Simulation summary

freestanding (110)-oriented monoclinic HfO₂ (P21/c) thin film with a thickness of 8 cation layers, with 1 × (O added as a peroxide) on each face per 38 Å² cell by HSE06 on r2SCAN+rVV10 geometries (remark: not checked against measurements; the k-mesh can miss a band edge) => ionisation energy (mean of both faces) 7.17 eV, electron affinity (mean of both faces) 1.79 eV, theoretical band gap (counting any surface states) 5.38 eV
isolated slab with 6 metal-atom layers built from bulk ferroelectric Pca21 Hf₀.₅Zr₀.₅O₂ in the (100) orientation, polar axis c, Hf and Zr in alternate planes, at -1.5% biaxial strain, bare by r2SCAN+rVV10 (remark: not checked against measurements; the k-mesh can miss a band edge) => ionisation energy (polarization's positive face) 7.54 eV, ionisation energy (polarization's negative face) 7.73 eV, electron affinity (polarization's positive face) 3.56 eV, electron affinity (polarization's negative face) 3.75 eV, theoretical band gap (counting any surface states) 3.98 eV
a free-standing (100) film of 6 cation layers cut from antipolar orthorhombic (Pbca) ZrO2, indexed on a 10.1 × 5.3 × 5.1 Å cell, 1×2 cell, bare by HSE06 on r2SCAN+rVV10 geometries (remark: not checked against measurements; the k-mesh can miss a band edge) => ionisation energy (mean of both faces) 8.11 eV, electron affinity (mean of both faces) 2.94 eV, theoretical band gap (counting any surface states) 5.17 eV